Computed values

When an O atom (neighbours Ga at 1.85 Å (which has 4 O), In at 2.10 Å (5 O), In at 2.19 Å (5 O), In at 2.64 Å (6 O)) in amorphous indium gallium oxide with an atomic In:Ga ratio of 3:1 (defect-free, quenched sample 6, 1 eV broadening, energy scale calibrated to ZnO's measured peak) is calculated with LAK with a full core hole on r2SCAN geometries (remark: not checked against measurements; a learned potential made the glass), the O K-edge XANES peak height (absolute cross section, peak 1 of 3) is 0.93 Mb, the O K-edge XANES peak height (absolute cross section, 2nd of 3 peaks) is 0.83 Mb and the O K-edge XANES intensity at the top of peak 3 of 3 (as a cross section) is 0.37 Mb.

We ran DFT-HSE06 on a V_O–H complex near the interface of Al2O3 with In-terminated InAs(001) (0.4 Å into the amorphous Al2O3 from interface 1, the upper cation-terminated (001) face of InAs against Al2O3) (remark: one site in one model; this method missed its lab check) and found that its isotropic part of the 115In hyperfine tensor at the atom with the largest spin, charge state 0 is 5616.7 MHz.